| crystal | case | theory | ¹¹⁵In nuclear quadrupole coupling constant [MHz] | EFG asymmetry parameter η | spin density integrated over the atom's Voronoi cell [electrons] | s contribution to the site's PAW-sphere spin magnetisation [electrons] | l = 1 component of the spin population in the atom's PAW sphere [electrons] | d-orbital spin population in the atom's PAW sphere [electrons] |
|---|---|---|---|---|---|---|---|---|
| bixbyite In₂O₃ | Al–N complex (Al_In–N_O), charge +2, spin 1/2, on the In site with 6 O at a mean 2.19 Å, about C1 symmetry, nucleus: In with 5 O at 2.10 to 2.17 Å, 3.04 Å from the atom with the most spin | HSE06 | 329 | 0.19 | 0.011 | -0.001 | 0.002 | 0.003 |